Simulation summary

Formula, Space group, System, Method, Remark, Result
α-cristobalite SiO2(101) with a single-silanol density of 4.9 nm⁻², -, "band of the Ga-O stretch of O bonded to Ga and Hf (the higher in wavenumber of 2 such; one mode per cell) at the reacting site after the step Hf-O-H* + GaMe3 → Hf-O-GaMe2* + CH4 (earlier: HfCl4 binds at O-H and loses Cl as HCl, then H2O replaces the grafted group's Cl with OH, releasing HCl (three times)), 1.6 nm² per periodic cell", r²SCAN+rVV10, such values missed their lab check in r2SCAN+rVV10; the product may have lower forms, harmonic wavenumber 571 cm-1; harmonic wavenumber with D in place of H 544 cm-1
wurtzite AlN with Zn on 8.33% of the cation sites and Hf on 8.33% of the cation sites, -, "(0001) film at +2% biaxial strain, one quasi-random Al40Zn4Hf4N48 cell", r²SCAN+rVV10, -, mean Bader charge of Hf 2.35 e
In-Zn-O in the amorphous phase (In:Zn at. ratio 1:5), -, "Zn atom (bonded to 4 O; 2.64 Å from the defect) at an O vacancy holding one H (charge -1; as H on metal; the missing O was bonded to 4 Zn; nearest metals Zn at 1.7 Å, Zn at 1.8 Å, Zn at 1.9 Å, Zn at 2.1 Å and Zn at 3.2 Å)", HSE06 on r²SCAN geometries, "such values missed their lab check; a learned potential made the glass; it may ionize in a larger cell; metals trap two of the electrons, and in HSE06 such forms are almost never as stable as charge +1", quadrupole coupling C_Q of ⁶⁷Zn 17.3 MHz
pristine Mo(110), -, "O atom (in C14H20HfO; bonded to C and Hf) of reacted Hf(MeCp)2Me(OMe) (rearranged), coverage = 0.65/nm2", RPBE ΔSCF on r²SCAN+rVV10 geometries, not checked against measurements; other products may be lower, "core-level O 1s binding-energy shift (relative to O bonded to C and Hf in gaseous Hf(MeCp)2Me(OMe), after adding the adsorbate-free surface's work function) -0.61 eV"
theta-Al2O3, No. 12, "Ga at an interstitial site, minimum-energy geometry along the jump path", HSE, a rival form or path lies close; not checked against measurements, "relaxation volume (charge +3, Fermi level at the valence band top) 15.0 Å³; relaxation volume (charge +3, Fermi level at the conduction band bottom) 36.9 Å³"
AlN(0001) with NH2 on three in four of the top Al atoms and NH3 on the rest, -, "one impact of a neutral 50 eV Ar atom, incident along the normal, on a line that passes 0.88 Å from H 0.5 Å above the top and 0.77 Å from H 0.3 Å above the top, slab at 0 K", r²SCAN molecular dynamics, "not checked against measurements; one trajectory, not a mean", kinetic energy of the reflected Ar 4.00 eV; share of its energy that the reflected Ar keeps 8.0 %; exit angle of the reflected Ar (from the normal) 9 degrees; scattering angle of the reflected Ar (from its incident direction) 171 degrees
amorphous InGaZnO4 of low density (5.24 g/cm³), -, "Ga atom (with a share of the trapped electrons; neighbours O at 1.87, 1.89 and 1.92 Å; nearest metal Zn at 2.35 Å; 3.46 Å from the defect) at interstitial H (charge -1; as a hydroxyl; nearest metals Zn at 2.6 Å, In at 2.7 Å, Ga at 3.4 Å, Ga at 3.5 Å and Zn at 3.6 Å)", LAK ΔSCF on r²SCAN geometries, "not checked against measurements; a learned potential made the glass; metals trap two of the electrons, and in HSE06 such forms are almost never as stable as charge +1; includes a lasting rearrangement of the glass; without the cell's charged background, about 0.2 eV higher per unit of positive charge", core-level Ga 2p binding-energy shift (relative to its element's mean in the defect-free film) -0.43 eV
amorphous 3:2:1 indium-gallium-zinc oxide, -, "O atom (bonded to 2 In and 2 Ga; 2.47 Å from the defect) at interstitial H (charge -1; as H on metal; nearest metals In at 1.8 Å, In at 1.9 Å, Ga at 2.9 Å, Ga at 3.0 Å and Ga at 3.1 Å)", r²SCAN, "not checked against measurements; a learned potential made the glass; usually not the lowest form at this charge; includes a lasting rearrangement of the glass; without the cell's charged background, about 0.2 eV higher per unit of positive charge; with the core hole its sign may differ", initial-state O 1s binding-energy shift (relative to its element's mean in the defect-free film) 0.29 eV; initial-state O 1s binding-energy shift (relative to the same atom without the defect) -0.17 eV
O vacancy near the interface of monoclinic HfO2(001) on amorphous SiO2, -, "0.8 Å into the monoclinic HfO2 from interface 2, total charge 0, reaction: among the atoms of the O vacancy + H2, a step that forms Hf-H", r²SCAN+rVV10, "one path at one site in one model; a more direct path may be much lower; the start was held apart, and is no minimum; a doubtful saddle; no saddle lies above both ends; not checked against measurements", forward barrier 0.00 eV
WO3 in non-crystalline form, -, "reaction W-O + NH3 → W-NH2 + H-O of one molecule with one W-O bond, local geometry of one site selected for a low transition state: W–O 1.94 Å, W–O–W 105°, 5 O nearest neighbours at the attacked W, 2 W at the leaving O", PBE0-D3(BJ) on r²SCAN+rVV10 geometries, "not checked against measurements; a learned potential made the glass; other bonds change too; its cells are open ones, with large voids; the search is unsure in glasses with a metal; counted from a lower form of the glass", energy of the molecule beside the bond before it reacts (relative to the free gas and the empty glass) -1.78 eV
Ga-Zn-O in the amorphous phase (Ga:Zn at. ratio 5:1), -, "O atom (bonded to 3 Ga; 2.01 Å from the defect) at an O vacancy with one H 2.1 Å away (charge -1; as H on metal; the missing O was bonded to 3 Ga; the metals nearest to the vacant site are Ga at 1.5 Å, Ga at 1.6 Å, Ga at 2.1 Å, Ga at 3.2 Å and Zn at 3.3 Å)", r²SCAN, such values missed their lab check; a learned potential made the glass; metals trap two of the electrons, quadrupole coupling C_Q of ¹⁷O 3.05 MHz; field-gradient asymmetry η 0.25
In-Ga-O in the amorphous phase (In:Ga at. ratio 1:5), -, "H atom (neighbours Ga at 1.58 Å (which has 4 O), Ga at 2.15 Å (5 O); nearest O at 2.55 and 2.69 Å) at an O vacancy holding one H (charge +1; as H on metal; the missing O was bonded to 3 Ga; nearest metals Ga at 2.0 Å, Ga at 2.1 Å, Ga at 2.2 Å, In at 3.5 Å and In at 3.7 Å)", HSE06 on r²SCAN geometries, "such values missed their lab check, which had only other elements; a learned potential made the glass", quadrupole coupling C_Q of ²H 0.084 MHz; field-gradient asymmetry η 0.07
5-layer stack of H-MoTe2 in AbA BcB CaC BcB CaC stacking, -, "stacking listed bottom to top, anions in uppercase", r²SCAN+rVV10, not checked against measurements, mean electrostatic potential at layer 5's atoms minus layer 4's (from the bottom) -55.2 mV; electron transfer upward from layer 4 to layer 5 1.65 ×10¹² cm⁻²
RuTi, Pm-3m, "Nb migration by the vacancy mechanism, on Ti's site, paired with a vacancy of Ti, rich limits set by the pure elements or spontaneous vacancies, ignoring other compounds", RPBE on r²SCAN geometries, the same calculation in r2SCAN missed its lab check; diffusion in real samples may be far faster, activation energy of diffusion with equilibrium vacancies (Ru-rich) 4.57 eV; activation energy of diffusion with equilibrium vacancies (Ti-rich) 6.05 eV
amorphous In-Zn oxide (In:Zn = 5:1), -, "O atom (neighbours In at 2.12 Å (which has 6 O), In at 2.17 Å (5 O), In at 2.17 Å (5 O), In at 2.43 Å (6 O); 3.64 Å from the defect) at an O vacancy holding one H (charge +1; as H on metal; the missing O was bonded to 3 In; nearest metals In at 1.9 Å, In at 2.0 Å, In at 2.1 Å, Zn at 3.5 Å and In at 3.5 Å)", r²SCAN ΔSCF, "not checked against measurements; a learned potential made the glass; without the cell's charged background, about 0.2 eV higher per unit of positive charge", core-level O 1s binding-energy shift (relative to its element's mean in the defect-free film) -0.30 eV
"Br-substituted γ-InSe (R3m, 3.12% Br on the Se site, 5.3×10²⁰ cm⁻³)", -, "bulk layered crystal, periodic array of neutral dopants, site bound to 3 In within the top half of its layer (z axis), at the pristine r2SCAN+rVV10 lattice, dopant on a 3m site, spin-orbit coupling not included", HSE06 on r²SCAN+rVV10 geometries, "not checked against measurements; another form is close in energy, and other methods may prefer it; the sampled k-points may miss some valleys", Fermi level above the conduction band edge (undoped host with as many electrons in jellium) 0.820 eV